We ran r²SCAN+U on Ca3 Mo2 O12 Si3 (No. 230) (at 300 K) and found that its cubic forces at classical thermal displacements percent of harmonic is 14, its four phonon percent of heat carrying phonons scattering is 5 and its tunnelling percent of conductivity is 16.
When C1 Co1 N2 (No. 194) (at 300 K) is calculated with r²SCAN, the cubic forces at classical thermal displacements percent of harmonic is 16, the four phonon percent of heat carrying phonons scattering is 15 and the tunnelling percent of conductivity is 5.